Computed values

orthorhombic LaMoN₃ [Pmc2₁], -1.6% [010] uniaxial strain | DFT (PBEsol) | calculated band gap Eg: 0.3 eV